Calculated properties

* cubic GaP, platinum dopant on a gallium site (Pt_Ga), charge +1, spin 1, about Cs symmetry, nucleus: P with 1 Pt at 2.34 Å and 3 Ga at 2.38 to 2.39 Å, 2.34 Å from the atom with the most spin: r²SCAN on HSE06 geometries (remark: the ground state is unsure; the isotropic part lacks core polarization) isotropic ³¹P hyperfine coupling a 123 MHz, axial ³¹P hyperfine coupling b (A∥ = a + 2b) 37.9 MHz